Simulation summary

Within DFT (PBEsol), a Cl atom occupying a S lattice site (site 2 of 3) in Y₃CuGeS₇ (space group #173) (1 in 28) is found to have a net spin magnetization integrated over the cell of 1 μB and a largest local spin magnetic moment μ_spin of 0.198 μB.

Within DFT (r2SCAN), a N atom occupying a S lattice site (site 5 of 8) in ordered Mg₀.₃₇₅Zn₀.₆₂₅S (space group #156) (1 in 24) (remark: doubtful: the moment doesn't fit the electron count, so bands are partly filled on this k-mesh) is found to have a net spin magnetization integrated over the cell of 0.521 μB and a largest local spin magnetic moment μ_spin of 0.289 μB.

A Bi atom occupying a Si lattice site in BaSi₂TeO₈ (space group #12) (1 in 6) was studied in r²SCAN+D3(BJ), where its net spin magnetization integrated over the cell equals 1 μB and its largest local spin magnetic moment μ_spin equals 0.562 μB.

As substituting for Se (site 1 of 6) in Cs2ZnP2Se6 (space group P-1) (1 in 24) was studied in DFT (r2SCAN), where its net spin magnetization integrated over the cell equals 1.001 μB and its largest local spin magnetic moment μ_spin equals 0.249 μB.

A Ge atom occupying an As lattice site in Al₅P₃AsSb (space group #160) (1 in 4) was studied in DFT (r2SCAN) (remark: doubtful: the moment doesn't fit the electron count, so bands are partly filled on this k-mesh), where its net spin magnetization integrated over the cell equals 0.556 μB and its largest local spin magnetic moment μ_spin equals 0.056 μB.

A Zr atom occupying a Mg lattice site in magnesium silicide (space group #225) (1 in 32) was studied in LAK, where its net spin magnetization integrated over the cell equals 1.999 μB and its largest local spin magnetic moment μ_spin equals 0.697 μB.

Within BEEF-vdW, a neutral Cu interstitial in Ba₂CuAuO₄ (space group #123) (32-atom cell) (remark: doubtful) is found to have a net spin magnetization integrated over the cell of 0.001 μB.

Within DFT (PBEsol), P substituting for O (site 2 of 4) in CaAl2O4 (space group P21/m) (12.5% P) (remark: doubtful) is found to have a net spin magnetization integrated over the cell of 0.121 μB and a largest local spin magnetic moment μ_spin of 0.054 μB.

Within DFT (r2SCAN), a Ga atom occupying a Zn lattice site in La₂ZnPtO₆ (space group #12) (1 in 4) (remark: doubtful: the moment doesn't fit the electron count, so bands are partly filled on this k-mesh) is found to have a net spin magnetization integrated over the cell of 0.849 μB and a largest local spin magnetic moment μ_spin of 0.231 μB.

A Zn atom occupying an Ag lattice site in RbAg₂PS₂Se₂ (space group #5) (1 in 8) was studied in DFT (r2SCAN), where its net spin magnetization integrated over the cell equals 1 μB and its largest local spin magnetic moment μ_spin equals 0.276 μB.

Ag substituting for Ga in rock-salt GaN (space group Fm-3m) (1 in 16) was studied in DFT (r2SCAN) (remark: doubtful: the moment doesn't fit the electron count, so bands are partly filled on this k-mesh), where its net spin magnetization integrated over the cell equals 1.556 μB and its largest local spin magnetic moment μ_spin equals 0.424 μB.

An I atom occupying a S lattice site (site 2 of 2) in K₂CdSnS₄ (space group #5) (6.25% I) was studied in DFT (r2SCAN), where its net spin magnetization integrated over the cell equals 1 μB and its largest local spin magnetic moment μ_spin equals 0.192 μB.

A neutral Sn vacancy in Cd4SnGeO8 (space group F-43m) (56-atom cell) was studied in DFT (PBEsol), where its net spin magnetization integrated over the cell equals 4 μB and its largest local spin magnetic moment μ_spin equals 0.538 μB.

Within DFT (PBEsol), a Ta atom occupying a Ca lattice site in triclinic CaGe₂O₅ (1 in 4) (remark: doubtful: the moment doesn't fit the electron count, so bands are partly filled on this k-mesh) is found to have a net spin magnetization integrated over the cell of 0.852 μB and a largest local spin magnetic moment μ_spin of 0.109 μB.

A Si atom occupying an As lattice site (site 3 of 6) in In₂Al₅As₆Sb (space group #160) (16.7% Si) was studied in AM05 (remark: doubtful), where its net spin magnetization integrated over the cell equals 0.043 μB and its largest local spin magnetic moment μ_spin equals 0.011 μB.

Within r²SCAN+rVV10, a Cd atom occupying a Na lattice site in Rb₂NaAsF₆ (space group #225) (1 in 4) (remark: doubtful) is found to have a net spin magnetization integrated over the cell of 0.407 μB and a largest local spin magnetic moment μ_spin of 0.064 μB.

A H atom occupying an O lattice site (site 3 of 9) in Cu₃Mo₂O₉ (space group #2) (1 in 18) was studied in DFT (r2SCAN) (remark: doubtful), where its net spin magnetization integrated over the cell equals 5 μB.

Cs substituting for Ba in BaSF (space group C2/m) (1 in 8) was studied in DFT (r2SCAN), where its net spin magnetization integrated over the cell equals 1 μB and its largest local spin magnetic moment μ_spin equals 0.111 μB.

Within vdW-DF-cx, Ta substituting for Ti in TiMoSTe3 (space group P3m1) (1 in 4) is found to have a net spin magnetization integrated over the cell of 0.912 μB and a largest local spin magnetic moment μ_spin of 0.171 μB.

A neutral Se antisite on the Al site in CrAlSe₃ (space group #36) (30-atom cell) was studied in r²SCAN+rVV10 (remark: doubtful: the moment doesn't fit the electron count, so bands are partly filled on this k-mesh), where its net spin magnetization integrated over the cell equals 17.89 μB and its largest local spin magnetic moment μ_spin equals 3.106 μB.

A neutral Bi-on-Te antisite in La2BiSbTe2 (space group P-4m2) (24-atom cell) was studied in DFT (LDA) (remark: doubtful), where its net spin magnetization integrated over the cell equals 0.407 μB and its largest local spin magnetic moment μ_spin equals 0.231 μB.

Within DFT (PBEsol), an As atom occupying a Se lattice site (next to 2 Al) in LaAlSe₃ (space group #12) (1 in 18) is found to have a net spin magnetization integrated over the cell of 1 μB and a largest local spin magnetic moment μ_spin of 0.264 μB.

Within DFT (r2SCAN), a neutral Ca vacancy in CaSnO3 (space group P21/c) (40-atom cell) is found to have a net spin magnetization integrated over the cell of 2 μB and a largest local spin magnetic moment μ_spin of 0.442 μB.

Within hybrid DFT (HSE06), a neutral Cu antisite on the Mg site in MgCuP (space group #216) (24-atom cell) (remark: doubtful) is found to have a net spin magnetization integrated over the cell of 0.250 μB and a largest local spin magnetic moment μ_spin of 0.022 μB.

A neutral Al vacancy in KAlC2O6 (space group R-3) (40-atom cell) was studied in DFT (PBEsol), where its net spin magnetization integrated over the cell equals 3 μB and its largest local spin magnetic moment μ_spin equals 0.191 μB.

A Re atom occupying a Tc lattice site in Ag₂TcI₆ (space group #148) (1 in 4) was studied in rVV10 (remark: doubtful: the cells may be in different spin or electronic states, so their differences needn't come from the stated change), where its net spin magnetization integrated over the cell equals 5.947 μB.

Within hybrid DFT (HSE06), Be substituting for Fe in Fe2O3 (space group R-3c) (12.5% Be) is found to have a net spin magnetization integrated over the cell of 12 μB and a largest local spin magnetic moment μ_spin of 4.165 μB.

Within DFT (r2SCAN), As substituting for Si in TiIrCoSi (space group F-43m) (1 in 8) (remark: not the ground state; doubtful: the moment doesn't fit the electron count, so bands are partly filled on this k-mesh) is found to have a net spin magnetization integrated over the cell of 16.83 μB and a largest local spin magnetic moment μ_spin of 1.669 μB.

Within DFT (LDA), a Zn atom occupying a B lattice site (site 2 of 2) in boron disulfide (space group #14) (1 in 8) (remark: doubtful: the moment doesn't fit the electron count, so bands are partly filled on this k-mesh) is found to have a net spin magnetization integrated over the cell of 0.555 μB and a largest local spin magnetic moment μ_spin of 0.210 μB.

Within hybrid DFT (HSE06), a C atom occupying a S lattice site in zinc-blende cadmium sulfide (1 in 16) is found to have a net spin magnetization integrated over the cell of 2 μB and a largest local spin magnetic moment μ_spin of 0.665 μB.

Within mBJ, a neutral Sc antisite on the Sb site in ScSbO₄ (space group #109) (24-atom cell) is found to have a net spin magnetization integrated over the cell of 2 μB and a largest local spin magnetic moment μ_spin of 0.763 μB.

A Mn atom occupying a W lattice site in scheelite calcium tungstate (25% Mn) was studied in DFT (r2SCAN), where its net spin magnetization integrated over the cell equals 1 μB and its largest local spin magnetic moment μ_spin equals 0.827 μB.